{"formula": "amorphous 2:1:3 indium-gallium-zinc oxide", "case": "H atom (neighbours Zn at 1.56 Å (which has 3 O); nearest O at 2.53 and 2.81 Å) at an O vacancy holding two H (charge 0; as two H on metals; the missing O was bonded to 3 In and 1 Zn; nearest metals In at 2.0 Å, In at 2.1 Å, Zn at 2.5 Å, In at 2.6 Å and Zn at 3.2 Å)", "xc": "r²SCAN", "remark": "such values missed their lab check, which had only other elements; a learned potential made the glass", "quadrupole coupling C_Q of ²H [MHz]": 0.068, "field-gradient asymmetry η": 0.03}
{"formula": "non-crystalline In-Ga oxide of metal composition In:Ga = 1:1", "case": "H atom (neighbours In at 1.80 Å (which has 4 O); nearest O at 2.64 and 2.75 Å) at an O vacancy with one H 2.6 Å away (charge -1; as H on metal; the missing O was bonded to 2 In and 1 Ga; the metals nearest to the vacant site are Ga at 1.6 Å, In at 1.9 Å, In at 2.0 Å, Ga at 3.6 Å and In at 3.7 Å)", "xc": "HSE06 on r²SCAN geometries", "remark": "such values missed their lab check, which had only other elements; a learned potential made the glass; metals trap two of the electrons, and in HSE06 such forms are almost never as stable as charge +1", "quadrupole coupling C_Q of ²H [MHz]": 0.048, "field-gradient asymmetry η": 0.01}
{"formula": "non-crystalline In-Zn oxide of metal composition In:Zn = 1:2", "case": "H atom (neighbours Zn at 1.61 Å (which has 3 O), Zn at 1.79 Å (4 O); nearest O at 2.53 and 2.61 Å) at interstitial H (charge -1; as H on metal; nearest metals Zn at 1.6 Å, Zn at 1.8 Å, Zn at 2.5 Å, In at 2.9 Å and Zn at 3.3 Å)", "xc": "LAK on r²SCAN geometries", "remark": "such values missed their lab check, which had only other elements; a learned potential made the glass; usually not the lowest form at this charge", "quadrupole coupling C_Q of ²H [MHz]": 0.075, "field-gradient asymmetry η": 0.15}
{"formula": "amorphous In-Zn oxide (In:Zn = 1:3)", "case": "H atom (neighbours Zn at 1.63 Å (which has 3 O), Zn at 1.73 Å (4 O); nearest O at 2.56 and 2.58 Å) at two interstitial H from a split H2 (charge 0; as one H on metal and a hydroxyl; the metals nearest to either H are Zn at 1.6 Å, Zn at 1.7 Å, Zn at 2.5 Å, Zn at 2.5 Å and In at 2.7 Å)", "xc": "LAK on r²SCAN geometries", "remark": "such values missed their lab check, which had only other elements; a learned potential made the glass; includes a lasting rearrangement of the glass", "quadrupole coupling C_Q of ²H [MHz]": 0.087, "field-gradient asymmetry η": 0.03}
{"formula": "amorphous 2:1:2 indium-gallium-zinc oxide", "case": "H atom (neighbours Ga at 1.60 Å (which has 3 O), In at 2.16 Å (4 O); nearest O at 2.75 and 2.78 Å) at an O vacancy holding one H (charge +1; as H on metal; the missing O was bonded to 1 In, 1 Ga and 1 Zn; nearest metals Ga at 1.7 Å, In at 2.3 Å, Zn at 2.4 Å, In at 3.3 Å and Zn at 3.3 Å)", "xc": "HSE06 on r²SCAN geometries", "remark": "such values missed their lab check, which had only other elements; a learned potential made the glass", "quadrupole coupling C_Q of ²H [MHz]": 0.075, "field-gradient asymmetry η": 0.12}
{"formula": "amorphous 5:1:3 indium-gallium-zinc oxide", "case": "H atom (neighbours In at 1.89 Å (which has 5 O), In at 1.93 Å (5 O), In at 2.31 Å (5 O); nearest O at 2.53 and 2.57 Å) at an O vacancy with one H 3.7 Å away (charge +1; as H on metal; the missing O was bonded to 3 In and 1 Zn; the metals nearest to the vacant site are Zn at 1.6 Å, In at 2.1 Å, In at 2.6 Å, Zn at 3.0 Å and In at 3.0 Å)", "xc": "LAK on r²SCAN geometries", "remark": "such values missed their lab check, which had only other elements; a learned potential made the glass", "quadrupole coupling C_Q of ²H [MHz]": 0.040, "field-gradient asymmetry η": 0.52}
{"formula": "non-crystalline In-Ga oxide of metal composition In:Ga = 2:1", "case": "H atom (neighbours Ga at 1.77 Å (which has 4 O), In at 1.88 Å (5 O); nearest O at 2.42 and 2.50 Å; H at 2.00 Å) at an O vacancy holding two H (charge 0; as two H on metals; the missing O was bonded to 1 In and 2 Ga; nearest metals Ga at 2.0 Å, Ga at 2.1 Å, In at 2.4 Å, In at 2.9 Å and Ga at 3.6 Å)", "xc": "LAK on r²SCAN geometries", "remark": "such values missed their lab check, which had only other elements; a learned potential made the glass", "quadrupole coupling C_Q of ²H [MHz]": 0.049, "field-gradient asymmetry η": 0.55}
{"formula": "amorphous In-Zn oxide (In:Zn = 5:1)", "case": "H atom (neighbours In at 1.89 Å (which has 4 O), In at 1.98 Å (6 O); nearest O at 2.41 and 2.48 Å) at interstitial H (charge -1; as H on metal; nearest metals In at 1.9 Å, In at 2.0 Å, In at 2.9 Å, Zn at 3.1 Å and Zn at 3.4 Å)", "xc": "r²SCAN", "remark": "such values missed their lab check, which had only other elements; a learned potential made the glass; usually not the lowest form at this charge", "quadrupole coupling C_Q of ²H [MHz]": 0.032, "field-gradient asymmetry η": 0.82}
{"formula": "non-crystalline In-Ga oxide of metal composition In:Ga = 1:5", "case": "H atom (of a hydroxyl; nearest O at 0.987 and 1.71 Å; its O has Ga at 1.84 Å (which has 4 O), In at 2.15 Å (6 O)) at interstitial H (charge +1; as a hydroxyl; nearest metals Ga at 2.2 Å, Ga at 2.5 Å, In at 2.6 Å, Ga at 2.8 Å and Ga at 3.0 Å)", "xc": "LAK on r²SCAN geometries", "remark": "such values missed their lab check, which had only other elements; a learned potential made the glass", "quadrupole coupling C_Q of ²H [MHz]": 0.221, "field-gradient asymmetry η": 0.15}
{"formula": "non-crystalline Ga-Zn oxide of metal composition Ga:Zn = 1:2", "case": "H atom (neighbours Zn at 1.53 Å (which has 2 O); nearest O at 2.73 and 3.01 Å) at an O vacancy with one H 2.4 Å away (charge -1; as H on metal; the missing O was bonded to 1 Ga and 3 Zn; the metals nearest to the vacant site are Zn at 1.6 Å, Ga at 1.8 Å, Zn at 2.0 Å, Zn at 2.5 Å and Zn at 3.5 Å)", "xc": "LAK on r²SCAN geometries", "remark": "such values missed their lab check, which had only other elements; a learned potential made the glass; metals trap two of the electrons, and in HSE06 such forms are almost never as stable as charge +1", "quadrupole coupling C_Q of ²H [MHz]": 0.079, "field-gradient asymmetry η": 0.03}
{"formula": "non-crystalline Ga-Zn oxide of metal composition Ga:Zn = 5:1", "case": "H atom (of a hydroxyl; nearest O at 1.001 and 1.61 Å; its O has Ga at 1.90 Å (which has 4 O), Ga at 2.01 Å (5 O)) at interstitial H (charge -1; as a hydroxyl; nearest metals Ga at 2.3 Å, Ga at 2.4 Å, Ga at 2.6 Å, Zn at 2.7 Å and Ga at 3.1 Å)", "xc": "HSE06 on r²SCAN geometries", "remark": "such values missed their lab check, which had only other elements; a learned potential made the glass; metals trap two of the electrons", "quadrupole coupling C_Q of ²H [MHz]": 0.186, "field-gradient asymmetry η": 0.10}
{"formula": "amorphous 1:4:1 indium-gallium-zinc oxide", "case": "H atom (neighbours Ga at 1.64 Å (which has 4 O), Ga at 1.92 Å (4 O); nearest O at 2.30 and 2.46 Å) at an O vacancy holding one H (charge -1; as H on metal; the missing O was bonded to 1 In and 2 Ga; nearest metals In at 1.8 Å, Ga at 1.8 Å, Ga at 2.4 Å, Ga at 3.2 Å and Ga at 3.3 Å)", "xc": "LAK on r²SCAN geometries", "remark": "such values missed their lab check, which had only other elements; a learned potential made the glass; metals trap two of the electrons, and in HSE06 such forms are almost never as stable as charge +1", "quadrupole coupling C_Q of ²H [MHz]": 0.058, "field-gradient asymmetry η": 0.43}
{"formula": "amorphous In-Ga oxide (In:Ga = 3:1)", "case": "H atom (of a hydroxyl; nearest O at 0.972 and 2.11 Å; its O has In at 2.25 Å (which has 6 O), In at 2.25 Å (6 O), In at 2.63 Å (6 O)) at interstitial H (charge +1; as a hydroxyl; nearest metals Ga at 2.5 Å, In at 2.5 Å, In at 2.6 Å, In at 2.6 Å and In at 3.1 Å)", "xc": "HSE06 on r²SCAN geometries", "remark": "such values missed their lab check, which had only other elements; a learned potential made the glass", "quadrupole coupling C_Q of ²H [MHz]": 0.276, "field-gradient asymmetry η": 0.05}
{"formula": "reduced-density amorphous InGaZnO4 (ρ = 5.24 g cm⁻³)", "case": "H atom (neighbours Zn at 1.72 Å (which has 3 O), In at 1.84 Å (4 O); nearest O at 2.89 and 2.90 Å) at an O vacancy holding two H (charge 0; as two H on metals; the missing O was bonded to 1 In, 1 Ga and 1 Zn; nearest metals Ga at 1.7 Å, Zn at 2.0 Å, In at 2.6 Å, Zn at 3.0 Å and In at 3.6 Å)", "xc": "HSE06 on r²SCAN geometries", "remark": "such values missed their lab check, which had only other elements; a learned potential made the glass; includes a lasting rearrangement of the glass", "quadrupole coupling C_Q of ²H [MHz]": 0.066, "field-gradient asymmetry η": 0.30}
{"formula": "amorphous 1:1:4 indium-gallium-zinc oxide", "case": "H atom (neighbours Zn at 1.59 Å (which has 3 O); nearest O at 2.59 and 2.66 Å) at interstitial H (charge -1; as H on metal; nearest metals Zn at 1.6 Å, Ga at 2.2 Å, Ga at 2.6 Å, Ga at 3.0 Å and Zn at 3.1 Å)", "xc": "r²SCAN", "remark": "such values missed their lab check, which had only other elements; a learned potential made the glass; usually not the lowest form at this charge; includes a lasting rearrangement of the glass", "quadrupole coupling C_Q of ²H [MHz]": 0.068, "field-gradient asymmetry η": 0.08}
{"formula": "non-crystalline In-Zn oxide of metal composition In:Zn = 1:5", "case": "H atom (of a hydroxyl; nearest O at 0.982 and 1.91 Å; its O has Zn at 2.07 Å (which has 4 O), Zn at 2.10 Å (4 O), In at 2.20 Å (5 O)) at interstitial H (charge -1; as a hydroxyl; nearest metals Zn at 2.3 Å, Zn at 2.3 Å, Zn at 2.6 Å, In at 2.6 Å and In at 2.6 Å)", "xc": "HSE06 on r²SCAN geometries", "remark": "such values missed their lab check, which had only other elements; a learned potential made the glass; metals trap two of the electrons, and in HSE06 such forms are almost never as stable as charge +1", "quadrupole coupling C_Q of ²H [MHz]": 0.245, "field-gradient asymmetry η": 0.03}
{"formula": "amorphous 1:2:1 indium-gallium-zinc oxide", "case": "H atom (of a hydroxyl; nearest O at 0.967 and 2.52 Å; its O has Zn at 1.93 Å (which has 6 O), Zn at 2.02 Å (5 O)) at interstitial H (charge -1; as a hydroxyl; nearest metals Zn at 2.3 Å, Zn at 2.4 Å, Zn at 2.6 Å, Ga at 2.8 Å and Ga at 3.5 Å)", "xc": "r²SCAN", "remark": "such values missed their lab check, which had only other elements; a learned potential made the glass; metals trap two of the electrons, and in HSE06 such forms are almost never as stable as charge +1; includes a lasting rearrangement of the glass", "quadrupole coupling C_Q of ²H [MHz]": 0.300, "field-gradient asymmetry η": 0.06}
{"formula": "amorphous In-Ga-Zn oxide (In:Ga:Zn = 1:3:2)", "case": "H atom (of a hydroxyl; nearest O at 0.969 and 2.82 Å; its O has Ga at 1.86 Å (which has 4 O), Zn at 2.07 Å (5 O)) at interstitial H (charge -1; as a hydroxyl; nearest metals Ga at 2.3 Å, Zn at 2.5 Å, Zn at 3.0 Å, In at 3.2 Å and Zn at 3.4 Å)", "xc": "LAK on r²SCAN geometries", "remark": "such values missed their lab check, which had only other elements; a learned potential made the glass; metals trap two of the electrons, and in HSE06 such forms are almost never as stable as charge +1", "quadrupole coupling C_Q of ²H [MHz]": 0.293, "field-gradient asymmetry η": 0.09}
{"formula": "amorphous In-Ga-Zn oxide (In:Ga:Zn = 2:3:1)", "case": "H atom (of a hydroxyl; nearest O at 0.978 and 1.95 Å; its O has In at 2.09 Å (which has 6 O), Ga at 2.15 Å (5 O), In at 2.29 Å (6 O)) at interstitial H (charge +1; as a hydroxyl; nearest metals Ga at 2.5 Å, In at 2.6 Å, Ga at 2.7 Å, In at 2.9 Å and Ga at 2.9 Å)", "xc": "LAK on r²SCAN geometries", "remark": "such values missed their lab check, which had only other elements; a learned potential made the glass", "quadrupole coupling C_Q of ²H [MHz]": 0.252, "field-gradient asymmetry η": 0.03}
{"formula": "amorphous In-Ga-Zn oxide (In:Ga:Zn = 1:1:2)", "case": "H atom (neighbours Zn at 1.68 Å (which has 3 O), In at 1.91 Å (5 O); nearest O at 2.59 and 2.82 Å) at an O vacancy holding one H (charge -1; as H on metal; the missing O was bonded to 2 In and 2 Zn; nearest metals Zn at 1.9 Å, In at 2.1 Å, Zn at 2.7 Å, In at 3.0 Å and Ga at 3.2 Å)", "xc": "HSE06 on r²SCAN geometries", "remark": "such values missed their lab check, which had only other elements; a learned potential made the glass; metals trap two of the electrons, and in HSE06 such forms are almost never as stable as charge +1", "quadrupole coupling C_Q of ²H [MHz]": 0.059, "field-gradient asymmetry η": 0.42}
{"formula": "amorphous Ga-Zn oxide (Ga:Zn = 1:1)", "case": "H atom (neighbours Ga at 1.62 Å (which has 3 O), Ga at 2.10 Å (4 O); nearest O at 2.53 and 2.68 Å) at an O vacancy holding one H (charge +1; as H on metal; the missing O was bonded to 2 Ga and 2 Zn; nearest metals Ga at 1.8 Å, Ga at 2.1 Å, Zn at 2.4 Å, Zn at 2.4 Å and Zn at 3.5 Å)", "xc": "LAK on r²SCAN geometries", "remark": "such values missed their lab check, which had only other elements; a learned potential made the glass", "quadrupole coupling C_Q of ²H [MHz]": 0.077, "field-gradient asymmetry η": 0.04}
{"formula": "non-crystalline Ga2O3", "case": "H atom (neighbours Ga at 1.61 Å (which has 3 O), Ga at 1.74 Å (4 O); nearest O at 2.20 and 2.37 Å; H at 2.18 Å) at an O vacancy holding two H (charge 0; as two H on metals; the missing O was bonded to 3 Ga; nearest metals Ga at 1.6 Å, Ga at 2.0 Å, Ga at 2.1 Å, Ga at 3.0 Å and Ga at 3.6 Å)", "xc": "r²SCAN", "remark": "such values missed their lab check, which had only other elements; a learned potential made the glass", "quadrupole coupling C_Q of ²H [MHz]": 0.099, "field-gradient asymmetry η": 0.12}
{"formula": "amorphous 10:1:1 indium-gallium-zinc oxide", "case": "H atom (of a hydroxyl; nearest O at 1.043 and 1.42 Å; its O has In at 2.01 Å (which has 5 O), In at 2.16 Å (6 O), In at 2.49 Å (5 O)) at interstitial H (charge +1; as a hydroxyl; nearest metals In at 2.5 Å, In at 2.6 Å, In at 2.6 Å, In at 2.7 Å and In at 3.2 Å)", "xc": "HSE06 on r²SCAN geometries", "remark": "such values missed their lab check, which had only other elements; a learned potential made the glass", "quadrupole coupling C_Q of ²H [MHz]": 0.112, "field-gradient asymmetry η": 0.09}
{"formula": "amorphous 5:1:6 indium-gallium-zinc oxide", "case": "H atom (neighbours In at 1.73 Å (which has 3 O), In at 2.20 Å (4 O); nearest O at 2.39 and 2.71 Å) at an O vacancy holding one H (charge +1; as H on metal; the missing O was bonded to 2 In and 2 Zn; nearest metals Zn at 2.0 Å, In at 2.1 Å, In at 2.1 Å, Ga at 3.7 Å and Ga at 3.7 Å)", "xc": "LAK on r²SCAN geometries", "remark": "such values missed their lab check, which had only other elements; a learned potential made the glass; includes a lasting rearrangement of the glass", "quadrupole coupling C_Q of ²H [MHz]": 0.069, "field-gradient asymmetry η": 0.30}